Task: estimate the PBEsol result for orthorhombic Na2BaCdSb2 (Pmc21).
Answer: Hill shear modulus 13.85 GPa, Young's modulus (Voigt–Reuss–Hill average) 35.98 GPa, highest Γ-point phonon frequency of the simulation cell 183.3 cm^-1, VRH Poisson's ratio 0.300, longitudinal wave velocity of the polycrystalline aggregate 3.139 km s⁻¹ and vt (polycrystal) 1.679 km s⁻¹

Task: estimate the TPSS result for N_O (4-fold site) in tetragonal Sr2ZrTiO6 (I4/m) (with 16.7% nitrogen).
Answer: M_tot per cell 1 Bohr magnetons and maximum site-projected spin moment 0.582 Bohr magnetons

Task: estimate the PBE result for Hf_Y in tetragonal YRu2Si2 (I4/mmm) (1 of 5 replaced) (remark: doubtful: it includes the strain energy of another functional's geometry).
Answer: energy of substitution 0.93 eV

Q: What does PBE give for hexagonal ordered Hf0.5Zr0.5N (P-6m2) (remark: doubtful)?
A: The average Fermi velocity is 4.726 10⁵ m/s.

Task: estimate the MACE-MPA-0 (machine-learned potential) result for the trigonal Cd2ZnS3(11-20) surface (P3m1) (4.1 Å thin film).
Answer: E_surf 0.24 J m-2

Q: What does SevenNet-l3i5 (machine-learned potential) give for orthorhombic Hf3Ni2Si3 (Cmcm)?
A: The heat of formation is -0.89 eV atom⁻¹.

Task: estimate the PBE result for hexagonal cesium magnesium tribromide (P63/mmc).
Answer: heat of formation -1.76 eV atom⁻¹

Task: estimate the PBEsol result for the cubic SrHg(110) surface (Pm-3m) (5.7 Å thin film) (remark: doubtful: it includes the strain energy of another functional's geometry).
Answer: E_surf 0.55 J m-2

Task: estimate the PBE+D3(BJ) result for monoclinic HfSnSe2S2 (Cm).
Answer: average distance between S and its 3 nearest neighbours 2.570 Å and average distance between Se and its 3 nearest neighbours 2.687 Å

Task: estimate the rev-vdW-DF2 result for monoclinic CdFeCl4 (C2/m).
Answer: average spacing between adjacent layers 5.757 Å

Task: estimate the r2SCAN+D3(BJ) result for Sb substituting for Se (site 1 of 5) in Hf3Zr2Se10 (P-3m1) (1 in 30).
Answer: energy of substitution 2.96 eV

Q: What does HSE06@PBE give for the (100) surface of matlockite-type BaFCl (P4/nmm) (8.9 Å film)?
A: The calculated band gap Eg is 6.36 eV.

Q: What does PBEsol give for the cubic LuReNiAl(110) surface (F-43m) (4.4 Å thin film)?
A: The E_surf is 1.28 J m-2.

Q: What does SCAN give for S_As in tetragonal B2NAs (P-4m2) (with 25% sulfur)?
A: The calculated energy separation between the highest filled and lowest empty states is 0.000 eV.

Task: estimate the PBE result for monoclinic Ba3SrZr4O12 (Pm).
Answer: density ρ 5.896 g cm⁻³, mean distance to the closest neighbouring atom 2.237 Å, lattice parameter along the a axis 5.952 Å, b-axis length 8.389 Å, unit-cell edge length c 5.958 Å and β (conventional cell) 90.33 °

Task: estimate the PBEsol result for the (010) surface of BaSbBr (Fdd2) (12.8 Å film).
Answer: IP 3.47 eV